According to DFT (r2SCAN), ScTa2Pt9 (P4/mmm) has an imaginary part of the interband dielectric function at 0.5 eV of 27, an imaginary part of the interband dielectric function at 0.75 eV of 15, an imaginary part of the interband dielectric function at 1 eV of 15, an imaginary part of the interband dielectric function at 1.25 eV of 29, an imaginary part of the interband dielectric function at 1.5 eV of 31 and an imaginary part of the interband dielectric function at 2 eV of 28.
At the DFT (r2SCAN) level, LaRhAl4 (Cmcm) shows an imaginary part of the interband dielectric function at 3 eV of 14 and an imaginary part of the interband dielectric function at 5 eV of 8.1.
According to DFT (r2SCAN), NiRu3Al4 (Pmmm) has an imaginary part of the interband dielectric function at 3 eV of 9.9 and an imaginary part of the interband dielectric function at 5 eV of 5.5.
At the DFT (r2SCAN) level, La2NiB10 (Pbam) shows an imaginary part of the interband dielectric function at 0.5 eV of 40, an imaginary part of the interband dielectric function at 0.75 eV of 27, an imaginary part of the interband dielectric function at 1 eV of 17, an imaginary part of the interband dielectric function at 1.25 eV of 13, an imaginary part of the interband dielectric function at 1.5 eV of 13 and an imaginary part of the interband dielectric function at 2 eV of 13.
According to DFT (r2SCAN), LaMg₄Ir (Pmma, no. 51) has an imaginary part of the interband dielectric function at 0.5 eV of 76, an imaginary part of the interband dielectric function at 0.75 eV of 53, an imaginary part of the interband dielectric function at 1 eV of 38, an imaginary part of the interband dielectric function at 1.25 eV of 31, an imaginary part of the interband dielectric function at 1.5 eV of 22 and an imaginary part of the interband dielectric function at 2 eV of 13.
According to DFT (r2SCAN), BaSr2In (Immm) has an imaginary part of the interband dielectric function at 3 eV of 5.4 and an imaginary part of the interband dielectric function at 5 eV of 2.6.
According to DFT (r2SCAN), Sr₂Ag₄Zn₅ (Fmmm, no. 69) has an imaginary part of the interband dielectric function at 3 eV of 5.7 and an imaginary part of the interband dielectric function at 5 eV of 4.0.
At the DFT (r2SCAN) level, LaPdGeSi (Cmcm, no. 63) shows an imaginary part of the interband dielectric function at 0.5 eV of 37, an imaginary part of the interband dielectric function at 0.75 eV of 29, an imaginary part of the interband dielectric function at 1 eV of 23, an imaginary part of the interband dielectric function at 1.25 eV of 18, an imaginary part of the interband dielectric function at 1.5 eV of 19 and an imaginary part of the interband dielectric function at 2 eV of 16.